Computed values

HSE06-D3(BJ)//r2SCAN+rVV10 predicts that the reaction Al* + 3 F* + 2 NH3(g) → Al vacancy + AlF(NH2)2(g) + 2 HF(g) at a top Al atom (originally bonded to 6 F) on 6-fold site of α-AlF3(01-12) (lateral cell area of 1.92 nm²) (remark: r2SCAN+rVV10 missed its lab check on which materials etch) has an overall reaction energy per atom removed of 7.06 eV.